Simulation summary

Within PET-OMat-S (machine-learned potential), Li2Sb2SeS3 [P1] (remark: doubtful: the cell and its end members may not have kept one structure) is found to have a mixing enthalpy with respect to C2/c LiSbS2 and C2/c LiSbSe2 of 1.076 meV/atom.